DFT results

Formula  Space group  Case  Method  Remark  Result
unsupported (100) nanosheet comprising 4 cationic layers of orthorhombic Pbcn-Hf0.5Zr0.5O2  -  bare slab with cations ordered in alternating Hf and Zr planes, Miller indices for a 4.9 × 5.7 × 5.2 Å cell  r2SCAN+rVV10  not checked against measurements  surface energy σ (mean of both faces) 2.25 J/m²; energy with respect to the bulk monoclinic (P21/c) phase 1174.1 meV per cation; polymorph energy of the bulk from which the slab was cut, measured from the monoclinic (P21/c) bulk 131.9 meV per cation; abs. face-to-face vacuum-level offset 0.00 eV
cubic Mo3 Si1  Pm-3n  (100) face, outer planes as cut: Mo/Mo2Si/Mo/Mo2Si at depths of 0.0/1.2/2.4/3.7 Å  rev-vdW-DF2  not checked against measurements  surface energy σ (at mid-range chemical potentials) 3.23 J/m²; surface energy σ (Si-poor limit) 3.20 J/m²; surface energy σ (Si-rich limit) 3.25 J/m²
M-phase (P21/c) ZrO2 (100) film with 2 layers of metal ions and vacuum on both sides  -  before adsorption  PBEsol on r2SCAN+rVV10 geometries  not checked against measurements  surface energy σ (mean of both faces) 1.47 J/m²; energy with respect to the bulk monoclinic (P21/c) phase 1271.3 meV per cation; abs. face-to-face vacuum-level offset 0.00 eV
vacuum-separated HfO2 (112) slab containing 6 cation planes and constructed from the tetragonal structure (space group P42/nmc)  -  indexing cell: 3.6 × 3.6 × 5.2 Å, adsorbates: none, symmetry: constrained  r2SCAN+rVV10  not checked against measurements; keeps its phase only while its symmetry is held  surface energy σ (mean of both faces) 2.08 J/m²; energy with respect to the bulk monoclinic (P21/c) phase 913.5 meV per cation; E − E_min (E_min: lowest energy found for this film) 90 meV per cation; abs. face-to-face vacuum-level offset 0.00 eV
freestanding (100)-oriented film of TiO2 in the α-PbO2 structure (Pbcn, 6 cation layers thick)  -  indices in the a, b, c = 4.5, 5.5, 4.9 Å setting, adsorbate-free  r2SCAN on r2SCAN+rVV10 geometries  not checked against measurements  surface energy σ (mean of both faces) 1.48 J/m²; abs. face-to-face vacuum-level offset 0.00 eV
substrate-free film with 6 layers of cations cut parallel to (001) from a theta-phase Al2O3 crystal (C2/m)  -  indexed on a 11.8 × 2.9 × 5.6 Å cell, 2×1 cell, with 1 × (O replaced by 2 Cl) on each face per 34 Å² cell  r2SCAN on r2SCAN+rVV10 geometries  not checked against measurements  surface energy σ (mean of both faces, relative to the crystal and free HCl and H2O at 0 K) 1.18 J/m²; energy relative to the bulk α (corundum, R-3c) phase and free HCl and H2O at 0 K 264.2 meV per cation; energy of the crystal that it was cut from relative to the bulk α (corundum, R-3c) phase 54.6 meV per cation; surface reaction energy for HCl on the bare film, per O swapped for 2 Cl with H2O eliminated (negative if downhill) -2.828 eV; abs. face-to-face vacuum-level offset 0.00 eV
hexagonal Si2 V1  P6_222  (10-12) face, outer planes as cut: Si2/Si/VSi/V at depths of 0.0/0.4/0.8/1.2 Å  rev-vdW-DF2  not checked against measurements  surface energy σ (at mid-range chemical potentials) 2.16 J/m²; surface energy σ (Si-poor limit) 2.22 J/m²; surface energy σ (Si-rich limit) 2.11 J/m²